When the Sr–vacancy complex ($\mathrm{Sr_{La}}$–$\mathrm{V_{O}}$) in A-type lanthanum(III) oxide (charge 0, spin 1/2, on the O site with 6 La at a mean 2.73 Å, about Cs symmetry, nucleus: La with 6 O at 2.30 to 2.71 Å, 4.12 Å from the atom with the most spin, mean of 2 alike) is calculated with r2SCAN on HSE06 geometries (remark: the isotropic part lacks core polarization), the ¹³⁹La isotropic hyperfine coupling constant is 141 MHz and the axial component T of the ¹³⁹La A-tensor (A∥ = a$_{iso}$ + 2T) is 21.5 MHz.